According to r2SCAN, C replacing O (C_O) in quartz (silicon(IV) oxide) (P3₂21) (μ_tot(q = +1) = 1 μB, μ_tot(q = 0) = 2 μB, q = +1 in a metastable atomic configuration) (remark: one charge is never the lowest (negative U)) has a ΔQ (+1/0) of 2.18 amu^½ Å and a maximum displacement of any atom between the q = +1 and q = 0 geometries of 0.22 Å.

At the HSE06 level, interstitial hydrogen close to the interface between Al₂O₃ and Al₀.₂₅Ga₀.₇₅N(0001) (depth 5.0 Å in amorphous Al₂O₃ from interface 1 (Ga-polar (0001) Al₀.₂₅Ga₀.₇₅N/a-Al₂O₃), q = +1: bonded to 1 O, q = -1: bonded to 2 Al) (remark: one site in one model; its depth differs with its charge; this method missed its lab check; includes rebonding) shows a ΔQ (+1/-1) of 8.3 amu^½ Å.